Simulation summary

1. ordered W0.75Mo0.25SeTe0.25S0.75 (Pm, no. 6): r2SCAN+rVV10 (remark: doubtful: it includes the strain energy of another functional's geometry) energy of mixing from W3MoSe4Te4 and W3MoSe4S4 in the Pm structure 9.767 meV/atom